Calculated properties

r²SCAN run on KNa2TlBrCl3 (#6), +1.5% biaxial strain in the (001) plane finished: lowest optical phonon at the zone centre (negative if imaginary) = 47.18 cm⁻¹
GGA-PBEsol run on CdY3N (#47) finished: longitudinal speed of sound in a polycrystal = 4.489 km/s, transverse speed of sound in a polycrystal = 2.485 km/s, elastic Debye temperature = 294.7 K
Tersoff (force field) run on Si3C (P-4m2), +1.6% biaxial strain in the (001) plane (remark: doubtful: it relaxed to a cell whose proportions differ from the given one's by over 8%) finished: energy relative to the unstrained cell = 3.687 meV/atom, mean in-plane stress, positive in tension = 2.565 GPa
mTASK run on BaSr2Bi2 (P-3m1), on the lattice of BaSr2Sb2 finished: calculated band gap = 2.5 eV
HSE run on Rb4HCl3 (#65) finished: calculated band gap = 4.7 eV
DD-r²SCANH run on LaCdO2Br (#107) finished: calculated band gap = 3.6 eV
r²SCAN run on Rb4AuI2Cl (#10) (remark: doubtful) finished: electron effective mass = 0.92 electron masses
RPA@r²SCAN run on AlNbO4 (I-4m2) finished: formation energy = -2.9 eV per atom
HSE run on Hf2TaNb5S12 (#1) finished: formation energy = -1.3 eV per atom
LDA run on Li2Nb2Se3S (#156) finished: hole mass (harmonic mean over directions) = 0.626 m_e, shear modulus (Hill average) = 57.12 GPa, Young's modulus (Hill average) = 138.9 GPa, elastic constant C11 = 182.1 GPa, elastic constant C12 = 47.60 GPa
GGA-PBEsol run on Ca3Mg3In2 (#189) finished: elastic constant C44 = 24.83 GPa, Poisson's ratio (Hill average) = 0.312, longitudinal speed of sound in a polycrystal = 4.067 km/s, transverse speed of sound in a polycrystal = 2.124 km/s, elastic Debye temperature = 231.7 K
PET-OMAD-S (machine-learned potential) run on CuIn3Sb2Te2 (#115) finished: bulk modulus = 45 GPa
BEEF-vdW run on Hg2Zn3Se4Te (#160), at 8 GPa finished: volume = 25 Å³ per atom
MEAM (force field) run on B19 VPt (#51), -1.6% uniaxial strain along [010] finished: lowest optical phonon at the zone centre (negative if imaginary) = 89.79 cm⁻¹
HSE06+BSE run on CsHI2 (#15) finished: binding energy of the lowest direct exciton = 1.486 eV, energy of the lowest bright exciton = 3.850 eV, refractive index at 589 nm with excitons = 2.046
LDA run on HfTaNbC3 (#164) finished: volume = 11 Å³ per atom
optB86b-vdW run on Nb4C3N (#42) (remark: doubtful: it includes the strain energy of another functional's geometry) finished: energy of mixing from NbN and NbC in the P-6m2 structure = -16.70 meV/atom
GGA-PBEsol run on LiBaBi (#187) finished: density = 6.044 g/cm³, mean distance to the nearest neighbour = 3.091 Å, lattice constant a = 4.847 Å, lattice constant c = 4.771 Å, mean distance from the Bi site to its 3 nearest neighbours = 2.798 Å
r²SCAN run on Ag2Rh5 (#139), +3% uniaxial strain along [001] finished: mean transverse strain = -0.829 %
GGA-PBEsol run on Cd2Zn2SeTe3 (Cm), on the lattice of Mg2Zn2SeTe3 (remark: doubtful) finished: static dielectric constant = 12
HSE run on TaWMo2As4 (Amm2) finished: calculated band gap = 0.0 eV
BEEF-vdW run on Ni2CuSn (#119) finished: density of states within about 0.2 eV of the Fermi level = 0.619 states/eV per atom, mean Fermi velocity = 5.238 10⁵ m/s, Drude plasma energy (mean over directions) = 5.971 eV, Drude plasma energy (in the basal plane) = 5.920 eV, Drude plasma energy (along c) = 6.072 eV, resistivity times mean free path, ρλ (mean over directions) = 7.724 10⁻¹⁶ Ω m²
r²SCAN run on HfAsBi (#129) finished: volume = 24 Å³ per atom
SevenNet-l3i5 (machine-learned potential) run on BaSrLa2Au4Sn4 (C2/m) finished: shear modulus (Hill average) = 17.54 GPa, Young's modulus (Hill average) = 47.30 GPa, highest zone-centre vibration of the computed cell = 136.4 cm⁻¹, Poisson's ratio (Hill average) = 0.348, longitudinal speed of sound in a polycrystal = 2.986 km/s, transverse speed of sound in a polycrystal = 1.440 km/s
HSE03 run on ZrPtPdIn (#216) finished: volume = 18 Å³ per atom
GGA-PBEsol run on Ca4SeS5 (#8) finished: volume = 22 Å³ per atom
B1WC run on Rb2TlRhF6 (#225) finished: calculated smallest direct gap = 4.044 eV
GGA-PBEsol run on MgHg4Te5 (R3m) (remark: without LO-TO splitting) finished: highest zone-center phonon = 251 cm⁻¹
r²SCAN+D3(BJ)-ATM run on YAlO3 (#167) finished: calculated band gap = 5.7 eV
LAK run on TaMo2 (Cmmm) (remark: doubtful: it includes the strain energy of another functional's geometry) finished: formation energy = -0.1 eV per atom
MACE-MPA-0 (machine-learned potential) run on LaPdGa (#187) finished: formation energy = -0.8 eV per atom
HISS+SOC run on Ba5Bi2O2 (#123) finished: volume = 34 Å³ per atom